DFT results

compound & symmetry & system & method & result \\
\hline
VRh8 & - & (100) film, about 8 Å thick ({110} on the underlying cubic axes) & PBEsol+DMFT & largest lasting moment of a d shell in the paramagnet 0.229 μB; largest instantaneous moment of a d shell 1.844 μB; mass enhancement of the quasiparticles 1.258 \\
cubic manganese nitride (Mn$_{8}$N) & Fm$\bar{3}$m & phosphorus dopant on a nitrogen site, 1 in 4 & PBEsol+DMFT & largest lasting moment of a d shell in the paramagnet 3.604 μB; largest instantaneous moment of a d shell 3.749 μB \\
tetragonal Ti$_{2}$Pt$_{2}$In intermetallic & P4/mbm & - & PBEsol+DMFT & largest lasting moment of a d shell in the paramagnet 0.146 μB; largest instantaneous moment of a d shell 1.593 μB; mass enhancement of the quasiparticles 1.151 \\
MnRuNiGa & F-43m & neutral Ru-on-Ga antisite, 32-atom cell & PBEsol+DMFT & largest lasting moment of a d shell in the paramagnet 3.466 μB; largest instantaneous moment of a d shell 3.653 μB \\
monoclinic rubidium scandium chromium oxide (RbScCr$_{2}$O$_{8}$) & C2/m & neutral lithium in an interstitial position, 36-atom cell & PBEsol+DMFT & largest lasting moment of a d shell in the paramagnet 0.972 μB; largest instantaneous moment of a d shell 1.806 μB \\
Ti4P5 & I4/m & - & PBEsol+DMFT & largest lasting moment of a d shell in the paramagnet 0.074 μB; largest instantaneous moment of a d shell 1.562 μB; mass enhancement of the quasiparticles 1.108 \\
hexagonal FePb intermetallic & P6/mmm & - & PBEsol+DMFT & largest lasting moment of a d shell in the paramagnet 1.806 μB; largest instantaneous moment of a d shell 2.317 μB; mass enhancement of the quasiparticles 4.680 \\
cubic MgZrF$_{6}$ & - & niobium dopant on a zirconium site, 1 in 4 & PBEsol+DMFT & largest lasting moment of a d shell in the paramagnet 0.924 μB; largest instantaneous moment of a d shell 1.321 μB \\
Ti6Ni7Al16 & Fm-3m & - & PBEsol+DMFT & largest lasting moment of a d shell in the paramagnet 0.130 μB; largest instantaneous moment of a d shell 1.654 μB \\
hexagonal YFe$_{3}$Ni$_{2}$ intermetallic & P6/mmm & - & PBEsol+DMFT & largest lasting moment of a d shell in the paramagnet 1.957 μB; largest instantaneous moment of a d shell 2.435 μB \\
orthorhombic silver manganese titanium sulfide (AgMnTiS$_{4}$) & Imma & - & PBEsol+DMFT & largest lasting moment of a d shell in the paramagnet 3.397 μB; largest instantaneous moment of a d shell 3.602 μB \\
cubic CrRh$_{3}$ intermetallic & Pm$\bar{3}$m & - & PBEsol+DMFT & largest lasting moment of a d shell in the paramagnet 1.962 μB; largest instantaneous moment of a d shell 2.816 μB; mass enhancement of the quasiparticles 2.821 \\
tetragonal Y$_{2}$IrRh intermetallic & P4/mmm & neutral yttrium-on-iridium antisite defect, 32-atom cell & PBEsol+DMFT & largest lasting moment of a d shell in the paramagnet 0.078 μB; largest instantaneous moment of a d shell 1.195 μB \\
cubic SrTiO3 & Pm-3m & Mn substituting for Ti, 1 in 8 & PBEsol+DMFT & largest lasting moment of a d shell in the paramagnet 2.942 μB; largest instantaneous moment of a d shell 3.150 μB \\
trigonal Cr$_{3}$Fe$_{3}$GeAs$_{2}$ & P31m & - & PBEsol+DMFT & largest lasting moment of a d shell in the paramagnet 2.327 μB; largest instantaneous moment of a d shell 2.910 μB \\
tetragonal Tb$_{2}$Ni$_{2}$Sn intermetallic & P4/mbm & (1 0 0) surface, 3.6 Å film & PBEsol+DMFT & largest lasting moment of a d shell in the paramagnet 0.036 μB; largest instantaneous moment of a d shell 0.997 μB; mass enhancement of the quasiparticles 1.071 \\
tetragonal calcium rhodium cobalt phosphide (CaRhCoP$_{2}$) & I$\bar{4}$m2 & (1 0 0) surface, 3.9 Å film & PBEsol+DMFT & largest lasting moment of a d shell in the paramagnet 0.245 μB; largest instantaneous moment of a d shell 1.371 μB; mass enhancement of the quasiparticles 1.247 \\
cubic lead niobium fluoride (PbNbF$_{6}$) & Fm$\bar{3}$m & tantalum dopant on a niobium site, 1 in 4 & PBEsol+DMFT & largest lasting moment of a d shell in the paramagnet 0.922 μB; largest instantaneous moment of a d shell 1.320 μB \\
tetragonal HfCoPt$_{2}$ intermetallic & P4/mmm & gold dopant on a platinum site, 25% Au & PBEsol+DMFT & largest lasting moment of a d shell in the paramagnet 0.332 μB; largest instantaneous moment of a d shell 1.442 μB \\
MgMnSn4 & Fmmm & Fe substituting for Mn, 1 in 4 & PBEsol+DMFT & largest lasting moment of a d shell in the paramagnet 1.111 μB; largest instantaneous moment of a d shell 2.298 μB \\
orthorhombic NiGa$_{2}$Al intermetallic & Cmcm & - & PBEsol+DMFT & largest lasting moment of a d shell in the paramagnet 0.037 μB; largest instantaneous moment of a d shell 0.970 μB; mass enhancement of the quasiparticles 1.055 \\
orthorhombic yttrium copper oxide (YCuO$_{3}$) & Pnma & neutral oxygen self-interstitial, 40-atom cell & PBEsol+DMFT & largest lasting moment of a d shell in the paramagnet 0.316 μB; largest instantaneous moment of a d shell 1.015 μB \\
hexagonal MoVSe$_{2}$Te$_{2}$ & P$\bar{6}$m2 & - & PBEsol+DMFT & largest lasting moment of a d shell in the paramagnet 0.705 μB; largest instantaneous moment of a d shell 1.927 μB \\
trigonal calcium manganese oxide (Ca$_{2}$MnO$_{3}$) & P$\bar{3}$m1 & bismuth dopant on a manganese site, 1 in 4 & PBEsol+DMFT & largest lasting moment of a d shell in the paramagnet 4.865 μB; largest instantaneous moment of a d shell 4.879 μB \\